DFT results

HSE06@PBE gives orthorhombic ZnAs (100) (8.6 Å film) a calculated lowest direct bandgap of 1.462 eV.
PBEsol predicts that trigonal CdHgSeTe (11-20) (space group P3m1, trigonal) (6.7 Å film) has a calculated lowest direct bandgap of 1.255 eV.